Computed values

crystal; symmetry; system; functional; remark; E_f [eV]
monoclinic ordered Sn0.6Ge0.3Si0.1; #8; neutral Sn monovacancy (V_{Sn}) (site 2 of 6), 30-atom supercell, referenced to the pure elements; hybrid DFT (HSE06); doubtful: it includes the strain energy of another functional's geometry; 1.77